{"formula": "monoclinic C3 Nb1 Ti1 W1", "sg": "#8", "xc": "PBEsol", "bulk modulus K [GPa]": 288}
{"formula": "rhombohedral Ca1 Mg1 O6 Sn2", "sg": "#146", "xc": "MACE-MPA-0 (machine-learned potential)", "bulk modulus K [GPa]": 129}
{"formula": "tetragonal Cl4 Rb2 Yb1", "sg": "#139", "xc": "PBEsol", "bulk modulus K [GPa]": 21}
{"formula": "hexagonal C1 Ga1 Mo2", "sg": "#187", "xc": "HSE06", "bulk modulus K [GPa]": 240}
{"formula": "tetragonal Bi1 Ir2 Sb1 Zr2", "sg": "#115", "xc": "LDA", "bulk modulus K [GPa]": 164}
{"formula": "trigonal Ag1 Au2 Ga2 Y1", "sg": "#164", "xc": "PBEsol", "bulk modulus K [GPa]": 106}
{"formula": "cubic CsVF3", "xc": "HSE06", "bulk modulus K [GPa]": 69}
{"formula": "orthorhombic Al5 Mo1 Pt1 Ti1", "sg": "#25", "xc": "PBEsol", "bulk modulus K [GPa]": 146}
{"formula": "cubic Rh1 Te1 Y1", "sg": "#216", "xc": "PBEsol", "bulk modulus K [GPa]": 110}
{"formula": "tetragonal ordered Sc3Pd2Al0.5In0.5", "sg": "#139", "xc": "PBEsol", "bulk modulus K [GPa]": 102}
{"formula": "Mn4FeNi3", "sg": "Fmm2", "xc": "PBEsol", "remark": "doubtful", "bulk modulus K [GPa]": 163}
{"formula": "rhombohedral Ca1 La1 S2", "sg": "#166", "xc": "PBEsol", "bulk modulus K [GPa]": 73}
{"formula": "trigonal Hf1 Mo3 S5 Te3", "sg": "#156", "xc": "rVV10", "bulk modulus K [GPa]": 46}
{"formula": "monoclinic ordered Mg0.5Zn0.5Se", "sg": "#8", "xc": "HISS", "bulk modulus K [GPa]": 59}
{"formula": "orthorhombic Ca2 In3 Mg1 Zn4", "sg": "#21", "xc": "PBEsol", "bulk modulus K [GPa]": 54}
{"formula": "rhombohedral Bi1 In2 Se1", "sg": "#166", "xc": "HSE06", "bulk modulus K [GPa]": 51}
{"formula": "Ca2ZnAl6", "sg": "C2/m", "xc": "PBEsol", "bulk modulus K [GPa]": 61}
{"formula": "monoclinic ordered Mg0.5Zn0.5BeSe0.5S1.5", "sg": "#8", "xc": "PET-OMat-S (machine-learned potential)", "bulk modulus K [GPa]": 71}
{"formula": "monoclinic Al1 B1 In2 N1 P3", "sg": "#8", "xc": "PBEsol", "bulk modulus K [GPa]": 90}
{"formula": "tetragonal ordered Mg0.2Cd0.8S", "sg": "#119", "xc": "PBEsol", "bulk modulus K [GPa]": 61}
{"formula": "Cu2Ga2SeS3", "sg": "C2", "xc": "PBEsol", "bulk modulus K [GPa]": 83}
{"formula": "rhombohedral Al5 As3 N2", "sg": "#160", "xc": "SevenNet-0 (machine-learned potential)", "bulk modulus K [GPa]": 88}
{"formula": "tetragonal Al2 Ir1", "sg": "#123", "xc": "PBEsol", "bulk modulus K [GPa]": 155}
{"formula": "monoclinic Co2 Ge1 Rh1 Y2", "sg": "#12", "xc": "HSE06", "bulk modulus K [GPa]": 134}